Computed values

## trigonal TlCrIrO6 in P312, #149
r²SCAN results
volume: 12 Å³/atom